DFT results

CsCuF<sub>6</sub> in R-3m, rhombohedral; DFT-r2SCAN; volume: 17 Å³/atom
MgIn<sub>4</sub>Sn<sub>5</sub> in P4/mmm, tetragonal; DFT-r2SCAN; colour CIELAB (L*): 94; colour CIELAB (a*): 1; colour CIELAB (b*): -1; colour CIELAB (C*): 1